{"compound": "amorphous In-Ga-Zn oxide (In:Ga:Zn = 1:4:1)", "system": "O atom (bonded to 2 In, 1 Ga and 1 Zn; 3.88 Å from the defect) at an O vacancy holding two H (charge 0; as two H on metals; the missing O was bonded to 3 Ga and 1 Zn; nearest metals Ga at 1.7 Å, Ga at 2.0 Å, Ga at 2.4 Å, Zn at 2.7 Å and Ga at 3.5 Å)", "method": "DFT (r2SCAN)", "remark": "not checked against measurements; a learned potential made the glass; with the core hole its sign may differ", "initial-state O 1s binding-energy shift (relative to its element's mean in the defect-free film) [eV]": -0.18, "initial-state O 1s binding-energy shift (relative to the same atom without the defect) [eV]": -0.01}
{"compound": "splitting of adsorbed SiF2I into adsorbed SiFI and one fluorine adatom on the silicon-terminated (210) face of HfSi (axis lengths b < c < a)", "method": "RPBE//rev-vdW-DF2", "activation barrier from the adsorbed reactant [eV]": 0.30}